Within r²SCAN+rVV10 with HSE06 band edges, a cubic CdS(110)/CuGaS2(110) heterostructure is found to have an Ev(CdS) - Ev(CuGaS2) of -0.883 eV and an Ec(CdS) - Ec(CuGaS2) of -0.957 eV.
Within r²SCAN+rVV10 with HSE06 band edges, Fd-3m Lu2Sn2O7(110) on Ama2 Sr2SnS4(010), fit 2 is found to have an Ev(Lu2Sn2O7) - Ev(Sr2SnS4) of -1.06 eV and an Ec(Lu2Sn2O7) - Ec(Sr2SnS4) of -0.195 eV.
Within r²SCAN+rVV10 with HSE06 band edges, a CdZnTe2(100) [zincblende (110)]/LaYO3(001) heterostructure is found to have an Ev(CdZnTe2) - Ev(LaYO3) of 1.96 eV and an Ec(CdZnTe2) - Ec(LaYO3) of -2.87 eV.
a ZnSe(110)/Sc4C3(110) heterostructure was studied in r²SCAN+rVV10 with HSE06 band edges, where its Ev(ZnSe) - Ev(Sc4C3) equals -1.77 eV and its Ec(ZnSe) - Ec(Sc4C3) equals -0.397 eV.
Within r²SCAN+rVV10 with HSE06 band edges, a PbI2(0001) [4H polytype]/Sb2Se3(100) heterostructure is found to have an Ev(PbI2) - Ev(Sb2Se3) of -1.07 eV and an Ec(PbI2) - Ec(Sb2Se3) of -0.214 eV.
a Mg3NF3(100)/GaAs(100) heterostructure, fit 2 was studied in r²SCAN+rVV10 with HSE06 band edges, where its Ev(Mg3NF3) - Ev(GaAs) equals -2.55 eV and its Ec(Mg3NF3) - Ec(GaAs) equals 1.63 eV.
a Cs2PbCl6(111)/Ag2GeS3(100) heterostructure was studied in r²SCAN+rVV10 with HSE06 band edges, where its Ev(Cs2PbCl6) - Ev(Ag2GeS3) equals -1.82 eV and its Ec(Cs2PbCl6) - Ec(Ag2GeS3) equals -1.02 eV.
Within r²SCAN+rVV10 with HSE06 band edges, a Mg2Ge(110)/hexagonal MoTe2(0001) heterostructure, fit 2 is found to have an Ev(Mg2Ge) - Ev(MoTe2) of 0.967 eV and an Ec(Mg2Ge) - Ec(MoTe2) of 0.180 eV.
a hexagonal BN(0001)/SrGeTeO6(11-22) heterostructure, fit 2 was studied in r²SCAN+rVV10 with HSE06 band edges, where its Ev(BN) - Ev(SrGeTeO6) equals 1.74 eV and its Ec(BN) - Ec(SrGeTeO6) equals 2.01 eV.
Within r²SCAN+rVV10 with HSE06 band edges, a Ba4As2O(001)/AlInN2(110) [wurtzite (10-10)] heterostructure, fit 3 is found to have an Ev(Ba4As2O) - Ev(AlInN2) of 1.29 eV and an Ec(Ba4As2O) - Ec(AlInN2) of -0.0904 eV.
a Ge(110)/SiGe(110) heterostructure was studied in r²SCAN+rVV10 with HSE06 band edges, where its Ev(Ge) - Ev(SiGe) equals 0.455 eV and its Ec(Ge) - Ec(SiGe) equals 0.118 eV.
a MnPS3(001)/CaPtF6(01-12) heterostructure was studied in r²SCAN+rVV10 with HSE06 band edges, where its Ev(MnPS3) - Ev(CaPtF6) equals 2.28 eV and its Ec(MnPS3) - Ec(CaPtF6) equals 0.621 eV.
Within r²SCAN+rVV10 with HSE06 band edges, P63mc MgTe(11-20) on R-3m Sr3P2O8(01-12) is found to have an Ev(MgTe) - Ev(Sr3P2O8) of 2.41 eV and an Ec(MgTe) - Ec(Sr3P2O8) of -2.01 eV.
a Cu2SiS3(010)/tetragonal HfO2(100) heterostructure was studied in r²SCAN+rVV10 with HSE06 band edges, where its Ev(Cu2SiS3) - Ev(HfO2) equals 3.44 eV and its Ec(Cu2SiS3) - Ec(HfO2) equals -0.354 eV.
a SrMg2Sb2(0001)/CuGaSe2(110) heterostructure was studied in r²SCAN+rVV10 with HSE06 band edges, where its Ev(SrMg2Sb2) - Ev(CuGaSe2) equals 0.367 eV and its Ec(SrMg2Sb2) - Ec(CuGaSe2) equals 0.298 eV.
I-42d ZnGeAs2(101) on P42/mnm TiO2(110) was studied in r²SCAN+rVV10 with HSE06 band edges, where its Ev(ZnGeAs2) - Ev(TiO2) equals 2.81 eV and its Ec(ZnGeAs2) - Ec(TiO2) equals 0.455 eV.
Within r²SCAN+rVV10 with HSE06 band edges, a SnS2(0001)/hexagonal MoTe2(0001) heterostructure is found to have an Ev(SnS2) - Ev(MoTe2) of -1.78 eV and an Ec(SnS2) - Ec(MoTe2) of -0.704 eV.
Within r²SCAN+rVV10 with HSE06 band edges, a CuAlTe2(001)/SrTiN2(001) heterostructure is found to have an Ev(CuAlTe2) - Ev(SrTiN2) of -0.472 eV and an Ec(CuAlTe2) - Ec(SrTiN2) of -0.278 eV.
a BaZnF4(010)/tetragonal ZrO2(100) heterostructure was studied in r²SCAN+rVV10 with HSE06 band edges, where its Ev(BaZnF4) - Ev(ZrO2) equals -2.28 eV and its Ec(BaZnF4) - Ec(ZrO2) equals -0.808 eV.
a RbTmO2(0001)/WSe2(0001) heterostructure was studied in r²SCAN+rVV10 with HSE06 band edges (remark: 4f levels left out), where its Ev(RbTmO2) - Ev(WSe2) equals 0.435 eV and its Ec(RbTmO2) - Ec(WSe2) equals 4.14 eV.
Within r²SCAN+rVV10 with HSE06 band edges, a Ba4As2O(001)/Sb2S3(100) heterostructure is found to have an Ev(Ba4As2O) - Ev(Sb2S3) of 1.33 eV and an Ec(Ba4As2O) - Ec(Sb2S3) of 0.683 eV.
an AgLaOS(001)/LaSF(001) heterostructure, fit 2 was studied in r²SCAN+rVV10 with HSE06 band edges, where its Ev(AgLaOS) - Ev(LaSF) equals 2.06 eV and its Ec(AgLaOS) - Ec(LaSF) equals 2.10 eV.
a MnO(100)/CuGaO2(01-12) heterostructure was studied in r²SCAN+rVV10 with HSE06 band edges, where its Ev(MnO) - Ev(CuGaO2) equals -0.587 eV and its Ec(MnO) - Ec(CuGaO2) equals -0.0178 eV.
Fd-3m MgAl2O4(110) on P-4m2 InGaP2(100) [zincblende (110)], fit 2 was studied in r²SCAN+rVV10 with HSE06 band edges, where its Ev(MgAl2O4) - Ev(InGaP2) equals -3.54 eV and its Ec(MgAl2O4) - Ec(InGaP2) equals 1.95 eV.
a cubic HfO2(110)/Ga2AsP(100) [zincblende (110)] heterostructure was studied in r²SCAN+rVV10 with HSE06 band edges, where its Ev(HfO2) - Ev(Ga2AsP) equals -2.80 eV and its Ec(HfO2) - Ec(Ga2AsP) equals 0.875 eV.
Within r²SCAN+rVV10 with HSE06 band edges, a CsBr(110)/CsAu(110) heterostructure is found to have an Ev(CsBr) - Ev(CsAu) of -2.43 eV and an Ec(CsBr) - Ec(CsAu) of 2.07 eV.
a BaMg2As2(0001)/Si(110) heterostructure, fit 2 was studied in r²SCAN+rVV10 with HSE06 band edges, where its Ev(BaMg2As2) - Ev(Si) equals -0.471 eV and its Ec(BaMg2As2) - Ec(Si) equals -0.0136 eV.
I4mm Pb2ZrTiO6(110) [perovskite (100)] on I-42d MgGeAs2(001) was studied in r²SCAN+rVV10 with HSE06 band edges, where its Ev(Pb2ZrTiO6) - Ev(MgGeAs2) equals -1.91 eV.
an InAs(110)/SiGe(110) heterostructure was studied in r²SCAN+rVV10 with HSE06 band edges, where its Ev(InAs) - Ev(SiGe) equals -0.658 eV and its Ec(InAs) - Ec(SiGe) equals -1.37 eV.
Within r²SCAN+rVV10 with HSE06 band edges, I41/a SrZnF4(112) on Fd-3m Ge(111), fit 2 is found to have an Ev(SrZnF4) - Ev(Ge) of -5.15 eV and an Ec(SrZnF4) - Ec(Ge) of 1.83 eV.
Within r²SCAN+rVV10 with HSE06 band edges, Fm-3m CrN(100) on Pnma CaZrO3(010) is found to have an Ev(CrN) - Ev(CaZrO3) of 2.71 eV and an Ec(CrN) - Ec(CaZrO3) of -1.31 eV.
a LaBO3(101)/ScAlN2(010) [wurtzite (10-10)] heterostructure was studied in r²SCAN+rVV10 with HSE06 band edges, where its Ev(LaBO3) - Ev(ScAlN2) equals -2.24 eV and its Ec(LaBO3) - Ec(ScAlN2) equals 0.288 eV.